DFT results

With r2SCAN meta-GGA, we obtain for Cl in the Σ5 (001) twist grain boundary of FCC Cu (optimal segregation site, A = 0.64 nm² per solute atom) a nearest Cu neighbor distance of the Cl solute of 2.30 Å, a Q_Bader(Cl solute) of -0.61 e and a V_Vor(Cl solute) of 13.9 Å3.